Calculated properties

When a calcium atom occupying an aluminum lattice site paired with a hafnium atom occupying an aluminum lattice site (Ca_Al–Hf_Al) in alpha-Al2O3 (R-3c) (charge -1, spin 1/2, about C3 symmetry, nucleus: Al with 6 O at 1.85 to 1.98 Å, 5.12 Å from the atom with the most spin, mean of 3 alike) is calculated with HSE06, the e²qQ/h of ²⁷Al is 2.30 MHz, the η is 0.10 and the ∫(ρ↑ − ρ↓) dV over the atom's Voronoi cell is 0.001 electrons.

When a beryllium atom occupying an aluminum lattice site paired with a zinc atom occupying an aluminum lattice site (Be_Al–Zn_Al) in AlN (charge -1, spin 1/2, about Cs symmetry, nucleus: Al with 4 N at 1.87 to 1.90 Å, 1.9 Å from the atom with the most spin, mean of 2 alike) is calculated with PBEsol on HSE06 geometries, the e²qQ/h of ²⁷Al is 3.61 MHz and the ∫(ρ↑ − ρ↓) dV over the atom's Voronoi cell is 0.001 electrons.